Computed values

Calculations on Cd6Zn (#148) with SevenNet-l3i5 (machine-learned potential) yield a Voigt–Reuss–Hill shear modulus of 6.28 GPa, a polycrystalline Young's modulus (Hill) of 17.79 GPa, an elastic modulus C11 of 69.19 GPa, an elastic modulus C12 of 47.75 GPa, an elastic modulus C13 of 28.88 GPa and an elastic modulus C33 of 28.57 GPa.
Calculations on Al4HgSb4Te (#160) with PET-OMAD-S (machine-learned potential) yield an incompressibility of 50 GPa.
With r2SCAN+SOC, we obtain for Al2CuIr (#67) (3 GPa) an electronic density of states near the Fermi level (within about 0.2 eV) of 0.075 states/eV per atom.
With mBEEF, we obtain for MoPtS6V (#8) an electronic density of states near the Fermi level (within about 0.2 eV) of 0.350 states/eV per atom.
With PBEsol, we obtain for Co2InLu (#51) a magnetization M of 0.5 μB per atom.
Calculations on CrGeMn2S6 (#146) (+4.5% [0001] uniaxial strain, lateral dimensions fixed) with SOGGA11 yield an electronic density of states near the Fermi level (within about 0.2 eV) of 0.584 states/eV per atom, a spin polarisation of the electronic states near the Fermi level of -64.54 % and a largest on-site spin moment of 2.444 μB.
With MACE-MPA-0 (machine-learned potential), we obtain for AsPt5Sc (#123) a formation energy from the elements of -0.8 eV atom⁻¹.
With PBEsol, we obtain for LaNi4In (Cmmm) an electronic density of states near the Fermi level (within about 0.2 eV) of 0.622 states/eV per atom.